At the r2SCAN-D4//ωB97X-D3(BJ) level, the reactant complex of the gas-phase abstraction Sc(N(CH3)2)3 + NH2 → Sc(CH3NCH2)(N(CH3)2)2 + NH3 (doublet) (remark: not checked against measurements) shows an enthalpy relative to the separated reactants at 298 K of -205.9 kJ/mol.
According to PW6B95-D3(BJ)//ωB97X-D3(BJ), the pre-reactive complex for the silylation reaction YCl3 + SiH2Cl2 → Y(SiHCl2)Cl2 + HCl in the gas phase (spin multiplicity 1) (remark: not checked against measurements) has an enthalpy relative to the separated reactants at 298 K of -64.9 kJ/mol.
At the ωB97M-V//ωB97X-D3(BJ) level, the reactant complex of the gas-phase abstraction Ta((CH3)3CN)(N(CH3)2)3 + OH → Ta((CH3)3CN)(CH3NCH2)(N(CH3)2)2 + H2O (total electron spin 1/2) (remark: not checked against measurements) shows an enthalpy relative to the separated reactants at 298 K of -209.4 kJ/mol.
At the PBE0-D3(BJ)//ωB97X-D3(BJ) level, a gas-phase ligand-exchange intermediate (reactants ScBr3 + Al(C2H5)3, products Sc(C2H5)Br2 + Al(C2H5)2Br) (singlet state, old and new bonds both present) (remark: not checked against measurements) shows an enthalpy relative to the separated reactants at 298 K of -157.9 kJ/mol.
According to ωB97M-V//ωB97X-D3(BJ), the pre-reactive complex for the silylation reaction GaF3 + SiHCl3 → Ga(SiCl3)F2 + HF in the gas phase (spin multiplicity 1) (remark: not checked against measurements) has an enthalpy relative to the separated reactants at 298 K of -46.0 kJ/mol.
According to PW6B95-D3(BJ)//ωB97X-D3(BJ), the reactant complex of the gas-phase ligand exchange Ir(acac)3 + BH3 → IrH(acac)2 + BH2OC(CH3)(CHC(CH3)(O)) (singlet; acac: acetylacetonate) (remark: not checked against measurements) has an enthalpy relative to the separated reactants at 298 K of -64.3 kJ/mol.
At the PBE0-D3(BJ)//ωB97X-D3(BJ) level, the reactant complex of the gas-phase protolysis Ta(CH3)3Cl2 + HBr → Ta(CH3)2BrCl2 + CH4 (singlet) (remark: not checked against measurements) shows an enthalpy relative to the separated reactants at 298 K of -11.8 kJ/mol.
At the ωB97M-V//ωB97X-D3(BJ) level, an intermediate of the gas-phase ligand exchange Rh(acac)(cod) + Al(CH3)2Cl → Rh(cod)Cl + Al(acac)(CH3)2 (singlet, with both the old and the new bonds; acac: acetylacetonate, cod: 1,5-cyclooctadiene) (remark: not checked against measurements) shows an enthalpy relative to the separated reactants at 298 K of -105.5 kJ/mol.
According to r2SCAN-D4//ωB97X-D3(BJ), the pre-reaction complex of the gas-phase protolysis TiF4 + CH3C(O)OH → Ti(CH3C(O)O)F3 + HF (spin multiplicity 1) (remark: not checked against measurements) has an enthalpy relative to the separated reactants at 298 K of -72.4 kJ/mol.
According to PBE0-D3(BJ)//ωB97X-D3(BJ), the product complex of the gas-phase ligand exchange Nb((CH3)3CN)(N(CH3)2)3 + AlH(CH3)2 → NbH((CH3)3CN)(N(CH3)2)2 + Al(N(CH3)2)(CH3)2 (spin multiplicity 1) (remark: not checked against measurements) has an enthalpy relative to the separated reactants at 298 K of -184.5 kJ/mol.
At the ωB97M-V//ωB97X-D3(BJ) level, the product complex of the gas-phase reaction CoCp(CO)2 + SiF(OSiH3)3 → CoF(CO)2 + Si(OSiH3)3(cyclo[CHCHCHCHCH]) (singlet; second reactant: a molecular model of a fluoride; surface modeled: silica) (remark: not checked against measurements) shows an enthalpy relative to the separated reactants at 298 K of 166.2 kJ/mol.
According to PBE0-D3(BJ)//ωB97X-D3(BJ), the product complex of the gas-phase abstraction Ni(tmeda)Cl2 + O → Ni(CH3N(CH3)CH2CHN(CH3)CH3)Cl2 + OH (triplet; tmeda: tetramethylethylenediamine) (remark: not checked against measurements) has an enthalpy relative to the separated reactants at 298 K of -282.2 kJ/mol.
According to r2SCAN-D4//ωB97X-D3(BJ), the reactant complex of the gas-phase abstraction Rh(EtCp)(chd) + OH → Rh(cyclo[C(CHCH3)CHCHCHCH])(chd) + H2O (doublet; chd: 1,3-cyclohexadiene) (remark: not checked against measurements) has an enthalpy relative to the separated reactants at 298 K of -155.5 kJ/mol.
According to r2SCAN-D4//ωB97X-D3(BJ), the product complex of the gas-phase ligand exchange Hf(N(CH3)2)4 + SiH2Cl2 → Hf(N(CH3)2)3Cl + SiH2ClN(CH3)2 (spin multiplicity 1) (remark: not checked against measurements) has an enthalpy relative to the separated reactants at 298 K of -131.7 kJ/mol.
At the ωB97M-V//ωB97X-D3(BJ) level, the reactant complex of the gas-phase insertion SiH2I2 + SiHCl → SiH2ClSiHI2 (singlet) (remark: not checked against measurements) shows an enthalpy relative to the separated reactants at 298 K of -27.9 kJ/mol.
At the PW6B95-D3(BJ)//ωB97X-D3(BJ) level, the reactant complex of the gas-phase abstraction Ru(C2H5)Cp(CO)2 + F → Ru(CH3CH)Cp(CO)2 + HF (total electron spin 1/2) (remark: not checked against measurements) shows an enthalpy relative to the separated reactants at 298 K of -166.1 kJ/mol.